Computed values

r2SCAN+D3 gives (SOCl2)2(Cl2) (space group P2/c) a net magnetic moment μ of 0.0 Bohr magnetons per atom.
r2SCAN meta-GGA gives CaMgZnAs2 (calcium magnesium zinc arsenide) (space group P-3m1) a ΔEf of -1.0 eV atom⁻¹.
a study of an altermagnet's splitting in HSE06 (with r2SCAN+U's k-mesh correction) gives LiMnO2 (lithium manganese oxide) (space group I4_1/a) a HSE06-calculated average altermagnetic (AM) splitting of opposite-spin bands of 0.178 eV.
r2SCAN+U+rVV10 gives MnV3(OH)12 (space group P1) a ΔEf of -1.6 eV atom⁻¹.
HSE06 hybrid DFT predicts that BaBiO2I (space group C2/m) has a computed band gap of 4.2 eV.
r2SCAN meta-GGA predicts that Sc2TcO5 (scandium technetium oxide) (space group Cmcm) has a net magnetic moment μ of 0.0 Bohr magnetons per atom.
DFT (PBE) predicts that La2CCl (space group R-3m) has a net magnetic moment μ of 0.0 Bohr magnetons per atom.
DFT (PBE) predicts that KCuHfTe3 (space group Cmcm) has a net magnetic moment μ of 0.0 Bohr magnetons per atom.